Calculated properties

Calculations on an ordered substitutional alloy with V occupying 1/16 of the Ru sites in Ru (P6₃/mmc) (modeled as electrically neutral Ru₁₅V in a P6̄m2 cell) with RPBE yield a mean lattice constant a (of the host's cell) of 2.732 Å and a mean lattice constant c (of the host's cell) of 4.315 Å.
With r2SCAN, we obtain for a Ga atom (bonded to 4 O; to 5 O without the defect; 3.34 Å from the defect) at an O vacancy (charge 0; the missing O was bonded to 1 In, 1 Ga and 1 Zn; nearest metals Zn at 2.1 Å, In at 2.3 Å, Ga at 2.5 Å, Ga at 2.6 Å and Zn at 3.2 Å) in amorphous In-Ga-Zn oxide (In:Ga:Zn = 3:2:1) (remark: such values missed their lab check; a learned potential made the glass) a quadrupole coupling C_Q of ⁷¹Ga of -30.7 MHz and a field-gradient asymmetry η of 0.72.